Computed values

Q: What does GGA-PBE give for RuRh2Al3 in P-3m1?
A: The D_calc is 7.975 g/cm3, the mean NN distance is 2.591 Å, the lattice constant a is 4.239 Å, the lattice constant c is 5.189 Å, the average nearest-neighbor distance around Ru (CN = 8) is 2.591 Å and the average nearest-neighbor distance around Rh (CN = 8) is 2.598 Å.

Q: What does GGA-PBE give for PbGe₃TeSe₃ in Cm, #8?
A: The D_calc is 5.826 g/cm3, the mean NN distance is 2.711 Å, the lattice constant a is 8.791 Å, the b lattice parameter is 8.299 Å, the lattice constant c is 6.218 Å and the interaxial angle β in the conventional cell is 97.11 deg.

Task: estimate the GGA-PBEsol result for ordered Al₀.₂₅Ga₀.₇₅Sb in P-43m, #215.
Answer: D_calc 5.225 g/cm3, mean NN distance 2.651 Å, lattice constant a 6.126 Å, average nearest-neighbor distance around Ga (CN = 4) 2.649 Å and average nearest-neighbor distance around Al (CN = 4) 2.662 Å

Task: estimate the GGA-PBE result for Al₂GaB₃P₆ in Cm, #8.
Answer: D_calc 2.928 g/cm3, mean NN distance 2.087 Å, lattice constant a 6.130 Å, b lattice parameter 10.62 Å, lattice constant c 6.300 Å and interaxial angle β in the conventional cell 108.9 deg

Task: estimate the r²SCAN result for AlGa3 in Pm-3m.
Answer: D_calc 5.739 g/cm3, mean NN distance 2.891 Å, average nearest-neighbor distance around Al (CN = 12) 2.891 Å and average nearest-neighbor distance around Ga (CN = 12) 2.891 Å

Q: What does GGA-PBEsol give for VCr in Pm-3m, #221?
A: The D_calc is 7.178 g/cm3, the mean NN distance is 2.492 Å, the average nearest-neighbor distance around V (CN = 8) is 2.492 Å and the average nearest-neighbor distance around Cr (CN = 8) is 2.492 Å.

Q: What does GGA-PBEsol give for Ag2BiNbO6 in R3?
A: The D_calc is 7.492 g/cm3, the mean NN distance is 2.076 Å, the lattice constant a is 5.492 Å, the lattice constant c is 15.62 Å and the average nearest-neighbor distance around Ag (CN = 3) is 2.247 Å.

Task: estimate the GGA-PBE result for ordered Cs₀.₅K₀.₅Br in P4/mmm, #123.
Answer: D_calc 3.599 g/cm3, mean NN distance 3.677 Å, average nearest-neighbor distance around K (CN = 8) 3.677 Å and average nearest-neighbor distance around Cs (CN = 8) 3.677 Å

Task: estimate the GGA-PBE result for Li₄Zn₃CdP₄ in P-43m, #215.
Answer: D_calc 3.822 g/cm3, mean NN distance 2.504 Å, lattice constant a 5.848 Å, average nearest-neighbor distance around Zn (CN = 4) 2.505 Å and average nearest-neighbor distance around Cd (CN = 4) 2.618 Å

Experiment gives ZnGeP2 (I-42d) a density of 4.17 g/cm³ (chalcopyrite) and a = 5.465, c = 10.771 Å (chalcopyrite).
Q: What does GGA-PBEsol give for chalcopyrite ZnGeP₂ in I-42d, #122?
A: The D_calc is 4.212 g/cm3, the mean NN distance is 2.336 Å, the lattice constant a is 5.426 Å, the lattice constant c is 10.71 Å and the average nearest-neighbor distance around Ge (CN = 4) is 2.333 Å.

Q: What does GGA-PBE give for GeSnSi₂O₈ in Immm, #71?
A: The D_calc is 5.431 g/cm3, the mean NN distance is 1.842 Å, the lattice constant a is 5.788 Å, the b lattice parameter is 6.213 Å, the lattice constant c is 6.385 Å and the average nearest-neighbor distance around Si (CN = 6) is 1.832 Å.

Q: What does GGA-PBEsol give for MgCd3O4 in Pm-3m?
A: The D_calc is 7.136 g/cm3, the mean NN distance is 2.313 Å, the lattice constant a is 4.627 Å, the average nearest-neighbor distance around Cd (CN = 6) is 2.313 Å and the average nearest-neighbor distance around Mg (CN = 6) is 2.313 Å.

Q: What does GGA-PBE give for Ta₂NbSi₆ in C222, #21?
A: The D_calc is 7.816 g/cm3, the mean NN distance is 2.586 Å, the lattice constant a is 4.810 Å, the b lattice parameter is 8.335 Å, the lattice constant c is 6.606 Å and the average nearest-neighbor distance around Ta (CN = 10) is 2.716 Å.

Task: estimate the GGA-PBEsol result for Mg3ZnSi4N8 in P1.
Answer: D_calc 3.567 g/cm3, mean NN distance 1.823 Å, lattice constant a 5.004 Å, b lattice parameter 5.266 Å, lattice constant c 6.408 Å and average nearest-neighbor distance around Mg (CN = 4) 2.086 Å

Experimentally, LiTaO3 (R3c) has a density of 7.4564 g/cm³ (single crystal).
Q: What does GGA-PBE give for ilmenite-type LiTaO3 in R-3?
A: The D_calc is 6.781 g/cm3, the mean NN distance is 1.973 Å, the lattice constant a is 5.258 Å, the lattice constant c is 14.48 Å and the average nearest-neighbor distance around Ta (CN = 3) is 1.926 Å.

Task: estimate the GGA-PBEsol result for Ir9Ag2Cu in Pm.
Answer: D_calc 19.49 g/cm3, mean NN distance 2.661 Å, lattice constant a 6.464 Å, b lattice parameter 2.723 Å, lattice constant c 10.08 Å and interaxial angle β in the conventional cell 105.3 deg

Q: What does GGA-PBE give for ScAl₂N₃ in Cc, #9?
A: The D_calc is 3.344 g/cm3, the mean NN distance is 1.929 Å, the lattice constant a is 9.917 Å, the b lattice parameter is 5.737 Å, the lattice constant c is 5.929 Å and the interaxial angle β in the conventional cell is 123.9 deg.

Task: estimate the GGA-PBE result for Ga₂Se₂S in P1, #1.
Answer: D_calc 4.387 g/cm3, mean NN distance 2.395 Å, lattice constant a 6.631 Å, b lattice parameter 6.724 Å, lattice constant c 6.749 Å and average nearest-neighbor distance around Se (CN = 2) 2.430 Å

Experimentally, GeO2 (α) has a density of 6.239 g/cm³.
Task: estimate the GGA-PBE result for GeO2 in P6322.
Answer: D_calc 3.184 g/cm3, mean NN distance 1.752 Å, lattice constant a 5.210 Å, lattice constant c 9.286 Å and average nearest-neighbor distance around Ge (CN = 4) 1.759 Å

Q: What does GGA-PBEsol give for Cs₄Sn₃PbI₁₂ in Im-3m, #229?
A: The D_calc is 4.592 g/cm3, the mean NN distance is 3.337 Å, the lattice constant a is 12.37 Å, the average nearest-neighbor distance around Sn (CN = 6) is 3.083 Å and the average nearest-neighbor distance around Pb (CN = 6) is 3.123 Å.

Task: estimate the GGA-PBEsol result for Hf₃Si₃N₈ in R3, #146.
Answer: D_calc 7.569 g/cm3, mean NN distance 1.803 Å, lattice constant a 9.133 Å, lattice constant c 6.667 Å and average nearest-neighbor distance around Hf (CN = 4) 2.081 Å

Task: estimate the GGA-PBE result for BaEu₃O₄ in Pm-3m, #221.
Answer: D_calc 7.706 g/cm3, mean NN distance 2.606 Å, lattice constant a 5.213 Å, average nearest-neighbor distance around Eu (CN = 6) 2.606 Å and average nearest-neighbor distance around Ba (CN = 6) 2.606 Å

Q: What does GGA-PBEsol give for GaYAlN₃ in C2/m, #12?
A: The D_calc is 5.886 g/cm3, the mean NN distance is 2.110 Å, the lattice constant a is 16.24 Å, the b lattice parameter is 3.143 Å, the lattice constant c is 5.303 Å and the interaxial angle β in the conventional cell is 108.4 deg.

Q: What does GGA-PBEsol give for ordered In₁.₅Al₀.₅O₃ in Cm, #8?
A: The D_calc is 6.393 g/cm3, the mean NN distance is 1.992 Å, the lattice constant a is 11.77 Å, the b lattice parameter is 3.196 Å, the lattice constant c is 6.662 Å and the interaxial angle β in the conventional cell is 104.4 deg.

Task: estimate the GGA-PBEsol result for Zr3TaC4 in Pm-3m.
Answer: D_calc 8.541 g/cm3, mean NN distance 2.303 Å, lattice constant a 4.606 Å, average nearest-neighbor distance around Ta (CN = 6) 2.303 Å and average nearest-neighbor distance around Zr (CN = 6) 2.303 Å

Task: estimate the GGA-PBE result for Sc₂InAl₃N₆ in P3m1, #156.
Answer: D_calc 3.996 g/cm3, mean NN distance 1.978 Å, lattice constant a 3.333 Å, lattice constant c 15.97 Å, average nearest-neighbor distance around In (CN = 4) 2.134 Å and average nearest-neighbor distance around Sc (CN = 4) 2.068 Å

Q: What does GGA-PBEsol give for Ba3Sr in Fm-3m?
A: The D_calc is 3.670 g/cm3, the mean NN distance is 4.187 Å, the lattice constant a is 9.670 Å, the average nearest-neighbor distance around Sr (CN = 8) is 4.187 Å and the average nearest-neighbor distance around Ba (CN = 8) is 4.187 Å.

Q: What does GGA-PBEsol give for Sr₂SbVO₆ in Fm-3m, #225?
A: The D_calc is 5.952 g/cm3, the mean NN distance is 2.140 Å, the lattice constant a is 7.912 Å and the average nearest-neighbor distance around Sr (CN = 12) is 2.797 Å.

Task: estimate the GGA-PBEsol result for Ca₁₂Si₃GeO₄ in Pmm2, #25.
Answer: D_calc 2.858 g/cm3, mean NN distance 2.485 Å, lattice constant a 6.593 Å, b lattice parameter 9.338 Å, lattice constant c 6.622 Å and average nearest-neighbor distance around Si (CN = 12) 3.306 Å

Task: estimate the GGA-PBE result for ScAlN2 in P4/mmm.
Answer: D_calc 4.066 g/cm3, mean NN distance 2.166 Å, average nearest-neighbor distance around Sc (CN = 6) 2.169 Å and average nearest-neighbor distance around Al (CN = 6) 2.169 Å

When Cu3Pd (Pm-3m) is measured, a = 3.7 Å (L1_2 (AuCu3 type), composition approximate).
Q: What does GGA-PBE give for L12 Cu₃Pd in Pm-3m, #221?
A: The D_calc is 9.571 g/cm3, the mean NN distance is 2.631 Å, the lattice constant a is 3.721 Å, the average nearest-neighbor distance around Pd (CN = 12) is 2.631 Å and the average nearest-neighbor distance around Cu (CN = 12) is 2.631 Å.

Q: What does GGA-PBE give for Si8GeC7 in Pm?
A: The D_calc is 3.264 g/cm3, the mean NN distance is 1.873 Å, the lattice constant a is 5.703 Å, the b lattice parameter is 3.154 Å, the lattice constant c is 10.79 Å and the interaxial angle β in the conventional cell is 90.25 deg.